hexagonal close-packed titanium | DFT (PBE) | resistivity times mean free path, ρλ (in the basal plane) 12.34 10⁻¹⁶ Ω m² | resistivity times mean free path, ρλ (along c) 9.857 10⁻¹⁶ Ω m²